Simulation summary

Q: What does PET-OMat-S (machine-learned potential) give for Cu5Si (P-62m)?
A: The formation enthalpy is -0.05 eV per atom.

Q: What does PBEsol give for Ga$_3$B$_2$As$_4$Sb (R3m)?
A: The elastic constant C$_{44}$ is 48.29 GPa, the isotropic Poisson ratio (VRH) is 0.232, the Vickers hardness (empirical model) is 8.121 GPa, the polycrystalline longitudinal sound velocity is 5.313 km/s, the polycrystalline transverse sound velocity is 3.138 km/s and the Debye characteristic temperature from elastic data is 382.4 K.

Task: estimate the r²SCAN result for Y$_2$Cu$_3$Zn (Cm).
Answer: average volume per atom 18.1 A^3/atom

Task: estimate the rVV10 result for TlNbOBr$_4$ (C2).
Answer: frequency of the lowest Γ-point optical mode (negative values denote imaginary frequencies) 28.23 1/cm

Q: What does PBEsol+U give for SrGeV$_2$O$_8$ (C2/m)?
A: The hole effective mass m$_h$* harmonically averaged over directions is 1.886 m_e.

Task: estimate the HSE06 result for Nb4W3Al (Pmmm).
Answer: formation enthalpy -0.12 eV per atom

Task: estimate the optPBE-vdW result for LiHTe (Ama2).
Answer: hole effective mass m$_h$* harmonically averaged over directions 0.632 m_e

Task: estimate the SevenNet-0 (machine-learned potential) result for ordered Hf$_{0.5}$Ti$_{0.5}$N (I4$_1$/amd).
Answer: formation enthalpy -1.80 eV per atom